{"compound": "an isolated pair of neutral Hf and Tl atoms", "system": "lowest electronic state found, head-on collision, by centre-of-mass energy", "method": "scalar-relativistic LDA", "remark": "not checked against measurements", "distance of closest approach (at 300 eV) [Å]": 1.015, "distance of closest approach (at 1000 eV) [Å]": 0.775, "distance of closest approach (at 3000 eV) [Å]": 0.586}
{"compound": "two-atom system of uncharged La and Pb in free space", "system": "lowest electronic state found, head-on collision, by centre-of-mass energy", "method": "scalar-relativistic PBE0", "remark": "not checked against measurements; lacks spin-orbit coupling, which matters here", "distance of closest approach (at 1 eV) [Å]": 2.252, "distance of closest approach (at 3 eV) [Å]": 2.140, "distance of closest approach (at 10 eV) [Å]": 1.924, "distance of closest approach (at 30 eV) [Å]": 1.659, "distance of closest approach (at 100 eV) [Å]": 1.332}
{"compound": "an isolated pair of neutral Rh and Xe atoms", "system": "lowest electronic state found, head-on collision, by centre-of-mass energy", "method": "scalar-relativistic CCSD(T)", "remark": "not checked against measurements", "distance of closest approach (at 1 eV) [Å]": 2.128, "distance of closest approach (at 3 eV) [Å]": 1.982, "distance of closest approach (at 10 eV) [Å]": 1.756, "distance of closest approach (at 30 eV) [Å]": 1.509, "distance of closest approach (at 100 eV) [Å]": 1.232, "distance of closest approach (at 300 eV) [Å]": 0.983}